r2SCAN predicts that Bi on Zn's site in zinc-blende ZnS (F-43m) has a bismuth Bader net charge at a total defect charge of +1 of 1.32 e, a bismuth Bader net charge at a total defect charge of 0 of 0.94 e and a bismuth Bader net charge at a total defect charge of -1 of 0.57 e.